Computed values

formula	symmetry	system	theory	remark	electron affinity (EA) [eV]
GeSbSe	C2/m	2D form, 2L	HSE06+D3	-	4.12
HgTl2GeTe4(100) surface	I-42m	4.2 Å slab	PBEsol	-	4.57
Ba2AuSb	Fm-3m	(110) surface, 11.5 Å film	PBEsol	-	2.62
HgS	Pmmn	(100) surface, 8.4 Å film	r2SCAN	-	4.82
In2TeMoO8	Cmmm	(010) surface, 3.5 Å film	HSE06	-	4.53
AlPS4	C2/m	sheet, 1 layer	HLE16	-	5.21
Ga3In3Se4Te2	Cm	2D form, 2L	rev-vdW-DF2	doubtful	4.56
ZrHfN2O(100) surface	I4mm	6.0 Å slab	r²SCAN+SOC	-	2.03
MoWS2Se2	-	2D form	r2SCAN	doubtful	4.45
RuLiO3(001) surface	Pnma	10.0 Å slab	HSE06	doubtful	5.82
hafnium pentatelluride	Cm	2D form, 1 monolayer	rVV10	-	4.62
ordered Ga0.5Al0.5P(11-20) surface	R-3m	5.8 Å slab	r²SCAN+rVV10	-	4.85